First-principles data

With rev-vdW-DF2//r2SCAN+rVV10, we obtain for the reaction O-H* + Ru(tmm)(CO)3 → O-Ru(CO)3(tmm·H)* (Ru(tmm)(CO)3 = tricarbonyl(trimethylenemethane)ruthenium) at a full inhibitor layer of acetylacetone (enol) (bound by Hacac + OH* → C5H7O2* + H2O; 3.3 per nm²) on a-HfO2 (6.7 OH/nm²) (1.19 nm² supercell) (remark: not checked against measurements; a higher saddle may lie on the way; a surface atom is drawn up, over an unknown barrier; an unconfirmed saddle; one patch of a glass that a learned potential made) an energy of the transition state with respect to the separated reactants of 2.31 eV, an activation barrier from the adsorbed state of 2.78 eV and an E_TS(inhibited) − E_TS(uninhibited), each at its best site of 1.78 eV.

With r2SCAN+rVV10, we obtain for anion-substituted WZ Al0.75Sc0.25N ([P] = 2.08% of anions) (fully relaxed Al36Sc12PN47 supercell, one special quasi-random structure) an average Born effective charge of Al perpendicular to the c axis of 2.62 e, a mean Born effective charge of aluminum parallel to the c axis of 2.71 e, an average Born effective charge of Sc perpendicular to the c axis of 2.97 e, a mean Born effective charge of scandium parallel to the c axis of 3.37 e, an average Born effective charge of N perpendicular to the c axis of -2.73 e and a mean Born effective charge of nitrogen parallel to the c axis of -2.88 e.

With ωB97X-D3(BJ), we obtain for the transition state of the gas-phase ligand exchange MoO2Br2 + SiH2Cl2 → MoO2BrCl + SiH2BrCl (singlet path) a magnitude of ν_imag of 128 1/cm and a Hirshfeld charge of the first reactant fragment of 0.04 e.

With optB88-vdW//rev-vdW-DF2, we obtain for a (110)-oriented surface of orthorhombic TiSi (space group Pnma) (outer planes as cut: Si/Ti/Ti/Si at depths of 0.0/0.4/0.9/1.3 Å, axes: 6.5 × 3.6 × 5.0 Å) (remark: not checked against measurements) a work function φ of 4.5 eV.

With one-shot HSE06 on r2SCAN+rVV10 orbitals and geometries, we obtain for a free-standing (101) slab of polar orthorhombic (Pca21) Hf0.5Zr0.5O2 with 8 cation layers (polar axis along c, alternating Hf and Zr planes, 4 H2O adsorbed on each surface and 1 H⁺ transferred from the positive to the negative surface per 37 Å² cell) (remark: not checked against measurements; some molecules are loosely bound and turn easily; sensitive to the arrangement of H; the k-mesh can miss a band edge) an electron affinity from the bulk CBM at the positive polar surface of 1.32 eV and a χ (bulk CBM, P⁻ surface) of -0.01 eV.

Calculations on an F atom (in BF2; bonded to B; one of 2 alike) of reacted BF3 (split into BF2 (on Si) and F (on Si)) on p(2×2) asymmetric-dimer reconstruction of clean Si(100) (surface coverage 0.85 nm⁻²) with HSE06 ΔSCF on r2SCAN+rVV10 geometries (remark: its lab check passed, but had no case like this; other products may be lower) yield a F 1s BE (vs. E_vac of the adsorbate-free surface, one-point calibration to experiment) of 691.85 eV.

With scalar-relativistic r2SCAN, we obtain for an isolated pair of neutral Te and Ir atoms (lowest electronic state found) an energy of the highest occupied orbital at an internuclear distance of 0.4 Å of -2.86 eV, an energy of the highest occupied orbital at an internuclear distance of 0.45 Å of -5.81 eV, an energy of the highest occupied orbital at an internuclear distance of 0.5 Å of -6.73 eV, an energy of the highest occupied orbital at an internuclear distance of 0.6 Å of -2.21 eV, an energy of the highest occupied orbital at an internuclear distance of 0.7 Å of -3.15 eV and an energy of the highest occupied orbital at an internuclear distance of 0.8 Å of -3.94 eV.

Calculations on the gas-phase dissociation HfF4(SMe2) → HfF3(SMe2) + F with ωB97M-V//ωB97X-D3(BJ) (remark: not checked against measurements) yield a dissociation energy at 0 K of 7.04 eV.